F2La2SSe (space group P4mm) (1/1 superlattice) was studied in DFT (PBEsol), where its E_form equals -3.1 eV atom⁻¹.
orthorhombic CuO2Sr was studied in DFT (PBEsol), where its E_form equals -1.8 eV atom⁻¹.